Calculated properties

[sX-LDA] La2Se3S in Imm2 (remark: doubtful: it includes the strain energy of another functional's geometry): formation energy referenced to the Immm phases of LaSe2 and LaS2 = 24.28 meV/atom